First-principles data

Q: What does HSE06 ΔSCF on r²SCAN+rVV10 geometries give for a C atom (bonded to H, 2 C and Hf; one of 5 alike) of intact adsorbed HfCp(NMe2)3 on fluorinated monoclinic HfO2(-111), with 18.3 F per nm² (coverage 0.76 per nm²) (remark: not checked against measurements; the surface is metastable, as it has a lower form; a bond of the surface opens)?
A: The core-level C 1s binding-energy shift (relative to C bonded to H, 2 C and Hf in gaseous HfCp(NMe2)3) is 1.35 eV.

Q: What does r²SCAN+rVV10//rev-vdW-DF2 give for CHCHCHCHCCH adsorbed on Cu(111) (remark: the same calculation in rev-vdW-DF2 missed its lab check)?
A: The formation energy (against CH4(g) and H2(g)) is 8.86 eV.